First-principles data

| Compound | Symmetry | Theory | Lattice constant a [Å] | Lattice constant c [Å] | Density [g/cm³] | Mean distance to the nearest neighbour [Å] |
|---|---|---|---|---|---|---|
| Sc4YN5 | I4/mmm, No. 139 | r²SCAN | 3.254 | 22.88 | 4.646 | 2.222 |